Simulation summary

Task: estimate the r2SCAN+rVV10 on rescaled rev-vdW-DF2 geometries result for inward migration of F at Al-terminated γ-TiAl(110) (indices of the four-atom cell, the most weakly bound atom of an adsorbed layer of 4.4 F atoms/nm² (3 per cell), with the others left on the surface, from its most stable site on the surface to that up to 2.15 Å deep) (remark: not checked against measurements; the slab may have a lower magnetic state; the saddle leads to a state with another adatom moved).
Answer: zero-point-exclusive overall barrier height 2.57 eV

Task: estimate the RPBE//r2SCAN+rVV10 result for the etch step *TiI + *I → TiI2(g) (the Ti is an adatom, and takes I from the terrace) on Ti(0001) + 3.4 I nm⁻² (terrace) (in-plane supercell area: 1.19 nm2) (remark: not checked against measurements; its electronic state is in doubt; r2SCAN+rVV10's magnetism here may be an artefact; the open-shell product is less sure; the saddle may be that of another motion).
Answer: overall barrier height with desorption, max(Ej − Ei) for state j after state i 3.79 eV

Q: What does HSE06-D3(BJ)//r2SCAN+rVV10 give for the ligand transfer F* + GeCl4 → Cl* + GeFCl3, which hands Cl to a top Al atom (originally bonded to 2 O and 2 F) on fluorinated alpha-Al2O3(0001), 10.2 F/nm² (in-plane supercell area: 1.37 nm2) (remark: r2SCAN+rVV10 missed its lab check on barriers; a more strongly bound state lies off this path; the starting site has a lower form)?
A: The overall barrier height with desorption, max(Ej − Ei) for state j after state i is 0.73 eV.

Task: estimate the r2SCAN+rVV10 result for the ligand transfer F* + Ga(CH3)3 → CH3* + GaF(CH3)2, which hands CH3 to a top Al atom (originally bonded to 6 F) on 6-coordinate surface site on α-AlF3(01-12) (in-plane supercell area: 1.92 nm2) (remark: this method missed its lab check on barriers; a higher saddle may lie on the way; a more strongly bound state lies off this path; the barrier may be largely the molecule's release from another site; the saddle may be that of another motion).
Answer: overall barrier height with desorption, max(Ej − Ei) for state j after state i 2.35 eV

Q: What does rev-vdW-DF2 give for inward diffusion of F at the Si-terminated hexagonal MoSi2(10-11) surface (the most weakly bound atom of an adsorbed layer of 9.8 F atoms/nm² (7 per cell), with the others left on the surface, from its most stable site up to 2.15 Å deep to that 2.15 to 4.3 Å deep) (remark: not checked against measurements; a whole plane shifted sideways, so it may depend on the slab's size)?
A: The zero-point-exclusive overall barrier height is 1.08 eV, the ZPE correction to Ea is -0.02 eV and the frequency prefactor evaluated at 300 °C is 6.2e+12 s⁻¹.

Q: What does RPBE on rescaled rev-vdW-DF2 geometries give for S in-diffusion at Rh(211) (stepped surface) (S coverage 1.4 × 10¹⁴ cm⁻², on-surface → subsurface (to 2.15 Å depth), lowest-energy site for each) (remark: not checked against measurements; the saddle leads to a state with a displaced host atom)?
A: The zero-point-exclusive overall barrier height is 2.65 eV.

Task: estimate the rev-vdW-DF2//r2SCAN+rVV10 result for the ligand transfer F* + SiH2Cl2 → Cl* + SiH2FCl, which hands Cl to a top Ga atom (originally bonded to 3 F and 2 O) on fluorinated β-Ga2O3(010) with 11.6×10¹⁴ F/cm² (in-plane supercell area: 1.37 nm2) (remark: r2SCAN+rVV10 missed its lab check on barriers; a lower path may exist; a more strongly bound state lies off this path; the ligand ends on another atom; the surface is metastable, as it has a lower form).
Answer: overall barrier height with desorption, max(Ej − Ei) for state j after state i 0.07 eV

Task: estimate the ωB97M-V//r2SCAN+rVV10 result for the reaction N-H* + N-SiHCl2* → (N)2SiHCl* + HCl (later ligand exchange; following N-H* + SiHCl3 → N-SiHCl2* + HCl; the grafted Si is bonded to one NH of the surface) on β-Si3N4(0001) with 6.0 NH2 and 6.0 NH per nm² (1.50 nm² cell) (remark: r2SCAN+rVV10 missed its lab check on barriers; a higher saddle may lie on the way; the path ends above the lowest product, and the step's own rise may be far lower; the saddle covers only a later part of the step).
Answer: overall kinetic barrier for reaction and desorption (largest cumulative climb between any state and a later one) 1.86 eV

Task: estimate the r2SCAN+rVV10 result for the reaction SnH3* + H* → SnH2* + H2(g) (elimination from an adsorbed fragment; the group's H leaves with the other site's H) at the two atoms of one dimer (Ge-SnH3 and Ge-H) on otherwise H-covered Si(001)-2×1 (2.36 nm² cell) (remark: not checked against measurements; the path ends above the lowest product, and the step's own rise may be far lower; the path's product lies well above the lowest).
Answer: overall kinetic barrier (largest E_later − E_earlier over all pairs of states, counting desorption) 1.77 eV

Q: What does HSE06-D3(BJ)//r2SCAN+rVV10 with a ωB97M-V cluster correction give for the etch step (*O)SiF3 + FNO(g) → *ONO + SiF4(g) (FNO breaking the last Si-O back bond; once the site has reacted with 2 HF) on SiO2 (amorphous, F coverage 4.1 nm⁻²) (at the Si atom initially coordinated to three F at 1.56, 1.57 and 1.57 Å and one O at 1.60 Å, breaking the 1.60 Å bond, 1.45 nm² supercell) (remark: r2SCAN+rVV10 missed its lab check on barriers; a better way to the gas may need less; a lower path may exist; one patch of a glass that a learned potential made; one site of one small amorphous model; the surface is metastable, as it has a lower form)?
A: The overall barrier height (greatest energy of any state above any preceding one, desorption steps included) is 0.68 eV.

Task: estimate the rev-vdW-DF2//r2SCAN+rVV10 result for the reaction Si-H* + SiH2(NMe2)2 → Si-SiH2(NMe2)* + HNMe2 (ligand exchange on a hydrogen-ended surface) on Si(100)-(2×1), with one H on each dimer atom (1.18 nm² cell) (remark: not checked against measurements; a higher saddle may lie on the way; includes a rearrangement after desorption).
Answer: overall kinetic barrier (largest E_later − E_earlier over all pairs of states, counting desorption) 0.92 eV

Q: What does RPBE//r2SCAN+rVV10 give for the reaction O-H* + Ti(OiPr)4 → O-Ti(OiPr)3* + iPrOH (first ligand exchange) on hydroxylated wurtzite ZnO(0001) with 5.6 bridging OH/nm² (1.08 nm² simulation cell) (remark: r2SCAN+rVV10 missed its lab check on barriers; the polar slab has an unscreened field)?
A: The overall kinetic barrier for reaction and desorption (largest cumulative climb between any state and a later one) is 0.97 eV.

Task: estimate the RPBE on rescaled rev-vdW-DF2 geometries result for inward diffusion of B at the Cu(100) surface (1.7 B atoms/nm², from its most stable site on the surface to that up to 2.15 Å deep) (remark: not checked against measurements).
Answer: zero-point-exclusive overall barrier height 0.50 eV

Task: estimate the rev-vdW-DF2//r2SCAN+rVV10 result for the reaction O-H* + O-ZrCl3* → (O)2ZrCl2* + HCl (later ligand exchange; following O-H* + ZrCl4 → O-ZrCl3* + HCl; the grafted Zr is bonded to one O and two OH of the surface) on hexagonal La2O3(0001) hydroxylated to 10.0 OH/nm² (1.20 nm² simulation cell) (remark: r2SCAN+rVV10 missed its lab check on barriers; a lower path may exist; may be largely strain; other bonds change too; the path ends above the lowest product, and the step's own rise may be far lower).
Answer: overall kinetic barrier for reaction and desorption (largest cumulative climb between any state and a later one) 2.13 eV

Task: estimate the RPBE//r2SCAN+rVV10 result for the reaction P(SiH3)3(g) + Cl* → P(SiH3)2* + SiH3Cl(g) (exchange with a surface group; the two bonds swap partners) at a surface Ge atom on Ge(001)-(2×1):Cl (2.56 nm² simulation cell) (remark: not checked against measurements; includes a rearrangement after desorption).
Answer: overall kinetic barrier for reaction and desorption (largest cumulative climb between any state and a later one) 2.40 eV

Task: estimate the ωB97M-V//r2SCAN+rVV10 result for the reaction O-H* + Ti(OiPr)4 → O-Ti(OiPr)3* + iPrOH (first ligand exchange) on hydroxylated TiO2 (anatase) (001), 4.7 terminal OH/nm^2 (1.28 nm² simulation cell) (remark: r2SCAN+rVV10 missed its lab check on barriers; a barrierless path may exist; a lower path may exist; the path ends above the lowest product, and the step's own rise may be far lower).
Answer: overall kinetic barrier for reaction and desorption (largest cumulative climb between any state and a later one) 0.97 eV

Task: estimate the rev-vdW-DF2//r2SCAN+rVV10 result for the ligand transfer F* + Zn(CH3)2 → CH3* + ZnF(CH3), which hands CH3 to a top Hf atom (originally bonded to 5 F and 3 O) on fluorinated monoclinic HfO2(-111), with 18.3 F per nm² (1.31 nm² cell) (remark: r2SCAN+rVV10 missed its lab check on barriers; a lower path may exist; a more strongly bound state lies off this path; the starting site has a lower form; the surface is metastable, as it has a lower form).
Answer: overall barrier height with desorption, max(Ej − Ei) for state j after state i 1.52 eV

Task: estimate the RPBE//r2SCAN+rVV10 result for the ligand transfer F* + Zn(CH3)2 → CH3* + ZnF(CH3), which hands CH3 to a top La atom (originally bonded to 9 F) on LaF3(0001) (1.33 nm² cell) (remark: r2SCAN+rVV10 missed its lab check on barriers; a lower path may exist; the ligand ends on another atom).
Answer: overall barrier height with desorption, max(Ej − Ei) for state j after state i 2.01 eV

Q: What does RPBE on rescaled rev-vdW-DF2 geometries give for outdiffusion of fluorine at the ZrSi2(021) surface with Si termination (axes c < a < b, 1.6 F atoms/nm², from its most stable site 2.58 to 5.16 Å deep to that up to 2.58 Å deep) (remark: not checked against measurements; the saddle leads to a state with a displaced host atom)?
A: The zero-point-exclusive overall barrier height is 0.30 eV.

Q: What does r2SCAN+rVV10 on rescaled rev-vdW-DF2 geometries give for N diffusing inward at the Si-terminated C49-TiSi2(021) surface (axes a < c < b, the most weakly bound atom of an adsorbed layer of 4.9 N atoms/nm² (4 per cell), with the others left on the surface, from its most stable site up to 2.37 Å deep to that 2.37 to 4.73 Å deep) (remark: not checked against measurements; the real surface would probably be partly covered by its own adatoms)?
A: The zero-point-exclusive overall barrier height is 2.85 eV.

Q: What does RPBE on rescaled rev-vdW-DF2 geometries give for outward diffusion of N at the stepped Ru(10-15) surface (1.0 N atoms/nm², from its most stable site up to 2.15 Å deep to that on the surface) (remark: the same calculation in rev-vdW-DF2 missed its lab check)?
A: The zero-point-exclusive overall barrier height is 0.00 eV.

Q: What does r2SCAN+rVV10 on rescaled rev-vdW-DF2 geometries give for nitrogen in-diffusion at Mo(100) (8 N adatoms per cell (10.1 per nm²), the least tightly bound one going from its lowest-energy absorbed state up to 2.15 Å deep to the lowest-energy one 2.15–4.3 Å deep, the rest staying on the surface) (remark: not checked against measurements)?
A: The zero-point-exclusive overall barrier height is 2.04 eV.

Q: What does BEEF-vdW on rescaled rev-vdW-DF2 geometries give for diffusion of subsurface B toward the Al/Rh-terminated RhAl(110) surface (1.3 B/nm², subsurface (≤ 2.15 Å deep) → surface, most stable site of each) (remark: not checked against measurements; run without spin, though it may be magnetic)?
A: The zero-point-exclusive overall barrier height is 0.08 eV.

Q: What does BEEF-vdW on rescaled rev-vdW-DF2 geometries give for inward diffusion of N at the Al-terminated NiAl(100) surface (the most weakly bound atom of an adsorbed layer of 4.5 N atoms/nm² (3 per cell), with the others left on the surface, from its most stable site on the surface to that up to 2.15 Å deep) (remark: not checked against measurements)?
A: The zero-point-exclusive overall barrier height is 1.90 eV.